| Compound | Symmetry | Case | Theory | Phonon frequency at 50% of cumulative κ_lat (grain size 100 nm) [cm^-1] | Phonon frequency at 90% of cumulative κ_lat (grain size 100 nm) [cm^-1] |
|---|---|---|---|---|---|
| Sr3TaP3O | Pnma | at 300 K | r²SCAN+rVV10 | 51 | 97 |
| CrWO4 | Cmmm | at 600 K | r²SCAN+U | 125 | 320 |
| rhombohedral LuRbO₂ | R-3m | absolute temperature 600 K | r2SCAN | 91 | 171 |
| monoclinic HgMgS₂ | Cm | absolute temperature 300 K | r2SCAN | 94 | 181 |